First-principles data

LAK run on Mg₂Sc₆C [Fm3̄m] (remark: doubtful: it includes the strain energy of another functional's geometry) finished: formation enthalpy = -0.2 eV/atom